Ba5SnTe6 (C2/m, no. 12), La_Ba defect, site 2a: 0 0 0
functional: HSE
transition level above valence band (+1/0): 2.30 eV
transition level below conduction band (+1/0): 0.00 eV